When W₂V₂BiSmO₁₂ (space group P2₁) is calculated with r²SCAN+U (remark: 4f moments left out), the largest site-resolved magnetic moment is 1.49 Bohr magnetons, the J_s is 0.21 T and the energy change from FM to the most stable non-FM ordering is 2 meV per magnetic atom.
In experiments on Bi2SnTe4 (R-3m), the formation enthalpy is -170.5 kJ/mol (298 K, EMF). We ran r²SCAN+rVV10 on Bi₂SnTe₄ (bismuth tin telluride) (space group R3̄m) and found that its heat of formation is -0.3 eV atom⁻¹.
When GaSiSe (space group P3̄m1) (temperature: 300) is calculated with Boltzmann equation in r²SCAN+D4, the r2SCAN BTE lattice thermal conductivity at room temperature, averaged over x, y and z is 27.99 W/mK, the minimum principal component of κ_ph(300 K) from the BTE at the r²SCAN level is 1.75 W/mK, the κ_lat anisotropy (most conductive over least conductive direction) at room temperature in r2SCAN with a dispersion correction is 23.4, the mean relative phonon linewidth at room temperature (dispersion-corrected r2SCAN) is 0.6 % and the Wigner coherence term as a fraction of the total lattice thermal conductivity at room temperature (r2SCAN, Boltzmann transport) is 0.18 %.
We ran HSE on La₂Ti₅O₁₃ (lanthanum titanium oxide) (space group C2) and found that its calculated electronic band gap is 3.4 eV.
We ran r²SCAN+U on CoFe₂TcO₆ (cobalt iron technetium oxide) (space group R3) and found that its cell volume per atom is 10 A^3/atom.
When VO₂H (space group Cmc2₁) is calculated with HSE, the calculated electronic band gap is 3.1 eV.
In the lab, the (100) surface of Si (Fd-3m) shows a surface energy of 1.36 J/m² (diamond, single crystal, (100) face). We ran r²SCAN on the (1 0 0) surface plane of Si and found that its surface formation energy is 1.5 J/m².
When KVWO₆ (potassium vanadium tungsten oxide) (space group Pnma) is calculated with r²SCAN, the r2SCAN-calculated ε_inf is 3.87.
When the (3 1 1) surface plane of SrCl₂F₄ (space group Fddd) is calculated with r²SCAN, the surface formation energy is 0.2 J/m².
When ordered Ga₀.₇₅Al₁.₂₅O₃ (space group Pm) is calculated with HSE, the calculated electronic band gap is 5.4 eV.
We ran r²SCAN on intermetallic TlSn₄ (space group R3̄m) and found that its heat of formation is 0.1 eV atom⁻¹.
When NaSc₂Te₄ (sodium scandium telluride) (space group P2/m) is calculated with r²SCAN, the net magnetic moment μ is 0.0 μB per atom.
We ran r²SCAN on AlBeCaSiAs (space group P3m1) and found that its G-modulus is 48 GPa and its elastic modulus is 117 GPa.
We ran r²SCAN on the (1 0 0) surface plane of RhInTeO₆ (space group P4₂nm) and found that its surface formation energy is 1.4 J/m².
When CaPt₃O₆ (calcium platinum oxide) (space group Cmmm) (temperature: 300, grain: 1000) is calculated with r²SCAN, the r2SCAN-BTE phonon thermal conductivity at room temperature, maximised over all directions is 50.34 W/mK, the κ_L (avg., isotopically pure, 300 K, r2SCAN-BTE) is 43.24 W/mK, the four-phonon contribution to the total scattering rate of heat-carrying phonons at room temperature (BTE, r2SCAN) is 5.0 %, the Λ_50 at room temperature (phonon BTE, r2SCAN) is 165.4 nm, the κ_ph,a (300 K, r2SCAN BTE) is 42.24 W/mK and the phonon thermal conductivity along b at room temperature from r²SCAN Boltzmann transport calculations is 35.36 W/mK.
When WB₄ (tungsten boride) (space group P6₃/mmc) is calculated with r²SCAN, the G-modulus is 229 GPa and the elastic modulus is 550 GPa.